Task: estimate the DFT-PBEsol result for Sn₃MgSe₂Te₂ in No. 160.
Answer: V/N 27.4 Å^3/atom

Q: What does rev-vdW-DF2 give for Ti₂Co in No. 139 (at p = 8 GPa)?
A: The D(E) averaged from about 0.2 eV below to about 0.2 eV above EF is 0.846 states/eV per atom, the mean Fermi speed is 2.777 10⁵ m/s, the spin polarization P close to the Fermi level is 4.13 % and the maximum site-projected spin moment is 0.160 Bohr magnetons.

Q: What does DFT-PBEsol give for AcSCl in No. 216 (-0.5% biaxial strain parallel to (111))?
A: The lowest zone-center optical phonon frequency (negative if imaginary) is 158.4 1/cm, the average high-frequency dielectric constant is 4.872, the directionally averaged long-wavelength refractive index is 2.207 and the optical birefringence (extraordinary minus ordinary) is 0.001.

Task: estimate the EV93 result for ordered Sc₀.₄In₀.₄Al₀.₂N in No. 160.
Answer: average high-frequency dielectric constant 8.225, directionally averaged long-wavelength refractive index 2.868 and optical birefringence (extraordinary minus ordinary) -0.035

Task: estimate the hybrid DFT (HSE06) result for Au₄Al in No. 65.
Answer: calculated electronic band gap 0.00 eV
Experiment gives Au4Al (P213) a band gap of 0 eV (a metal, no gap).

Q: What does DFT (r2SCAN) give for ordered Cs₀.₂₅K₀.₂₅Rb₀.₅LiTe in No. 107 (+1.5% biaxial strain parallel to (001))?
A: The strain energy Es is 1.520 meV per atom and the mean biaxial stress (tension positive) is 0.489 GPa.

Task: estimate the DFT (r2SCAN) result for ordered Mg₀.₅Cd₀.₅S₀.₅Se₀.₅ in No. 26 (remark: without LO-TO splitting).
Answer: highest optical phonon frequency at Γ 343 1/cm

Q: What does LAK give for Mg2VO3 in Immm?
A: The magnetic moment is 0.00 μ_B/atom.

Task: estimate the DFT (r2SCAN) result for W₂TaSi₆ in No. 69.
Answer: V/N 13.8 Å^3/atom

Task: estimate the DFT (LDA) result for In₂TeSeH₂ in No. 187.
Answer: calculated electronic band gap 0.00 eV

Task: estimate the r²SCAN+D3(BJ)-ATM result for pyrochlore-type scandium pyrosilicate (-3% biaxial strain parallel to (111)) (remark: without LO-TO splitting).
Answer: highest optical phonon frequency at Γ 982 1/cm

Q: What does DFT (LDA) give for Pt₅In in No. 189?
A: The V/N is 15.4 Å^3/atom.

Task: estimate the DFT (r2SCAN) result for marcasite-type RuSb2 in Pnnm (remark: without LO-TO splitting).
Answer: highest optical phonon frequency at Γ 243 1/cm

Task: estimate the r²SCAN+D3(BJ)-ATM result for Cs5CuSb2 in R-3m.
Answer: enthalpy of formation -0.50 eV atom⁻¹

Task: estimate the DFT-PBEsol result for Ba₂Pb₂As₂O in No. 139 (at the lattice parameters of Ba₂Ca₂As₂O).
Answer: D(E) averaged from about 0.2 eV below to about 0.2 eV above EF 0.135 states/eV per atom

Task: estimate the DFT (r2SCAN) result for HgZn₅Se₂Te₄ in No. 156.
Answer: lowest zone-center optical phonon frequency (negative if imaginary) 21.10 1/cm, average lattice thermal conductivity at 300 K 3.017 W/(m·K), lattice thermal conductivity κ⊥ (normal to c) at 300 K 3.792 W/(m·K) and mean κ_lat of the monoisotopic crystal at T = 300 K 3.089 W/(m·K)